Calculated properties

AcIrIn5 [P4/mmm, No. 123]
functional: r2SCAN meta-GGA
net magnetic moment: 0.00 μB per atom

TlBaI3 [Cmcm]
functional: r2SCAN+rVV10
net magnetic moment: 0.00 μB per atom

MgSn2(BO3)2 [P-3]
functional: r2SCAN+rVV10
net magnetic moment: 0.00 μB per atom

Ni5Te4 [Pmm2, No. 25]
functional: r2SCAN meta-GGA
net magnetic moment: 0.00 μB per atom

Pb3MgNb2O9 [C2/m]
functional: r2SCAN meta-GGA
net magnetic moment: 0.00 μB per atom

Th2Pd2In [P4/mbm, No. 127]
functional: r2SCAN meta-GGA
net magnetic moment: 0.00 μB per atom

LiCu5Be(BF4)F12 [P-1, No. 2]
functional: r2SCAN+rVV10
remark: the magnetic order is undecided
net magnetic moment: 0.04 μB per atom

Mg2CdCl6 [P-31m, No. 162]
functional: r2SCAN+rVV10
net magnetic moment: 0.00 μB per atom

NaCu2NbS4 [Ama2, No. 40]
functional: r2SCAN meta-GGA
net magnetic moment: 0.00 μB per atom

TlVO3 [Pbcm]
functional: HSE06+D3
net magnetic moment: 0.00 μB per atom

BaRhH8 [Fm-3m, No. 225]
functional: r2SCAN meta-GGA
net magnetic moment: 0.00 μB per atom

MoAl5 [P6322]
functional: r2SCAN meta-GGA
net magnetic moment: 0.00 μB per atom

Cs2NaAuO2 [Ibam]
functional: r2SCAN meta-GGA
net magnetic moment: 0.00 μB per atom

KHgAs [P63/mmc, No. 194]
functional: r2SCAN meta-GGA
net magnetic moment: 0.00 μB per atom

Mg4In3N [P-3m1]
functional: r2SCAN meta-GGA
net magnetic moment: 0.00 μB per atom

La2IrAs [R-3m, No. 166]
functional: r2SCAN+rVV10
net magnetic moment: 0.00 μB per atom

Rb2TiOCl4 [P4mm, No. 99]
functional: r2SCAN+rVV10
net magnetic moment: 0.00 μB per atom

Tl2O (thallous oxide) [P-3m1, No. 164]
functional: HSE06+D3
net magnetic moment: 0.00 μB per atom

Hf2NiRh4Pt [P4/mmm, No. 123]
functional: r2SCAN meta-GGA
net magnetic moment: 0.00 μB per atom

RbNbO3 (rubidium niobate) [R3m, No. 160]
functional: HSE06 hybrid DFT
net magnetic moment: 0.00 μB per atom

Hg2SnSe4 [I-42m, No. 121]
functional: r2SCAN meta-GGA
net magnetic moment: 0.00 μB per atom

RhIrCuSn [F-43m, No. 216]
functional: DFT (PBEsol)
net magnetic moment: 0.00 μB per atom

LaAuPb2 [P4/nmm]
functional: DFT (PBE)
net magnetic moment: 0.00 μB per atom

Ra2CuHg [R3m, No. 160]
functional: r2SCAN meta-GGA
net magnetic moment: 0.00 μB per atom